Computed values

Crystal; Symmetry; Case; Functional; Result
tetragonal Co3Fe2; I4/mmm, #139; substitutional Ir on the Co site (Ir_Co) (8-fold site), 1 in 15; DFT-r2SCAN; ΔE_sub 0.13 eV
Ag2CdGeTe4; I-4; -; DFT-HSE06; theoretical energy separation between the highest filled and lowest empty states 0.794 eV